We ran PBEsol on a (010)-oriented surface of CuHgSI (Pna2$_{1}$, No. 33) (8.3-Å-thick slab) and found that its electron affinity is 4.21 eV.
We ran HSE06 on ordered AgInS$_{0.5}$Se$_{1.5}$ (C2, No. 5) and found that its K$_{0}$ is 49 GPa.